DFT results

Tl3AsS3 (space group #160) by HSE06 -> theoretical band gap Eg 1.5 eV
CsTaF6 (space group #225) by GW (G0W0@r2SCAN) -> theoretical band gap Eg 11.8 eV
YCuTeS (space group Pnma) by r2SCAN+D4 -> theoretical band gap Eg 1.2 eV
BaCaIrH5 (space group #129) by G0W0 with spin-orbit coupling -> theoretical band gap Eg 1.3 eV
tetragonal Ba2CaReO6 by PBE -> theoretical band gap Eg 0.0 eV
Tl2AlF5·H2O (space group #63) by r2SCAN -> theoretical band gap Eg 4.4 eV
Hf3Se2S4 (space group #12) by HSE06 with spin-orbit coupling -> theoretical band gap Eg 1.5 eV
Cs2Te (space group #136) by HSE06 -> theoretical band gap Eg 2.0 eV [experimental value: Cs2Te (Pnma): band gap 3.3 eV]